First-principles data

formula; space group; system; theory; remark; result
TaScN2; P63/mmc, No. 194; Y replacing Sc, site fraction 1/8; SevenNet-l3i5 (machine-learned potential); -; substitutional energy 1.17 eV
(10-10) AlNiTh surface; P-62m, No. 189; slab thickness = 6.0 Å; MGGAC; -; electron work function 2.85 eV
ZnCu6Pt; P4/mmm, No. 123; -; DFT (r2SCAN); -; density of states N(E) averaged over approximately EF ± 0.4 eV 0.280 states/eV per atom
(110) CdMg2N2 surface; I4/mmm, No. 139; slab thickness = 6.6 Å; HSE03; doubtful: this k-mesh is coarse for a metal; VBM depth below vacuum 4.62 eV
(110) PbRhZrLi surface; F-43m, No. 216; slab thickness = 13.7 Å; DFT (LDA); -; electron work function 3.36 eV
SnCuPdPt; I-4m2, No. 119; Ga replacing Pt, site fraction 1/8; DFT-PBEsol; -; substitutional energy 1.16 eV
CaIn2Ir4Ge4; -; (001) film, about 13 Å thick (on the ordered crystal's own axes); DFT (LDA); -; electron work function 4.97 eV
AuBaSbTe3; P21/m, No. 11; neutral native Ba interstitial, 24 atoms/cell; DFT (r2SCAN); -; max. displacement of host atoms 1.190 angstrom
AlGaPd; I4mm, No. 107; Sn replacing Ga, site fraction 1/9; HISS; -; density of states N(E) averaged over approximately EF ± 0.4 eV 0.180 states/eV per atom
Ti3As; I-4, No. 82; Nb replacing Ti (next to 2 As and 10 Ti), site fraction 1/24; GAM; -; density of states N(E) averaged over approximately EF ± 0.4 eV 0.883 states/eV per atom
Al3Ga2InP6; P1, No. 1; B replacing Ga, site fraction 1/6; hybrid DFT (HSE06); -; "theoretical maximum bandgap in the neighbourhood of the Fermi energy 2.214 eV; theoretical E_gap (HOMO-LUMO) 2.214 eV"
AlGaPt2Sr; I-4m2, No. 119; Ni replacing Pt, site fraction 1/10; DFT (r2SCAN); -; substitutional energy 1.62 eV
InAl3GaBP6; Cm, No. 8; -; AK13; -; mh* (harmonic average over directions) 0.532 m₀
Zn2CoLa6; P-62m, No. 189; -; DFT (r2SCAN); -; "a 8.787 angstrom; c lattice constant 3.814 angstrom"
Ga2ZnHf; P4/mmm, No. 123; neutral Hf vacancy, 32 atoms/cell; TM; -; density of states N(E) averaged over approximately EF ± 0.4 eV 0.299 states/eV per atom
SnGeSi4; P-3m1, No. 164; In replacing Sn, site fraction 1/6; DFT (r2SCAN); -; substitutional energy 0.09 eV
ordered HfSe1.25S0.75; Pm, No. 6; -; optB88-vdW; -; average volume per atom 24.7 Å3/atom
ZrSe2; C2/m; -; DFT-PBEsol; -; θD from the mean sound velocity 314.4 K
stannite ZnCu2GeTe4; -; Ti replacing Zn, site fraction 1/4; DFT (r2SCAN); doubtful: the moment doesn't fit the electron count, so bands are partly filled on this k-mesh; "total spin moment ms of the cell 0.520 μ_B; largest atomic spin magnetic moment 0.641 μ_B"
RuCoAl2; Cmmm; -; DFT-PBEsol; doubtful: it relaxed to a cell whose proportions differ from the given one's by over 8%; "C33 342.4 GPa; C44 133.9 GPa; Hill-averaged Poisson ratio 0.256; isotropic aggregate VP 7.072 km/s; transverse elastic wave velocity in the polycrystal 4.052 km/s; θD from the mean sound velocity 580.7 K"
AlMnV4; P4/mmm, No. 123; -; HSEsol; -; theoretical Eg 0.00 eV
CdBr2; P63mc; sheet, 4 layers; mTASK; -; E_vac − E_CBM 2.66 eV
FeCoPt2; Cm; (010) surface, 5.4 Å film; hybrid DFT (HSE06); -; "density of states N(E) averaged over approximately EF ± 0.2 eV 0.363 states/eV per atom; spin polarization around the Fermi energy -12.95 %; largest atomic spin magnetic moment 3.529 μ_B"
Sn2MgO3; Pmn21; -; hybrid DFT (HSE06); -; average volume per atom 19.5 Å3/atom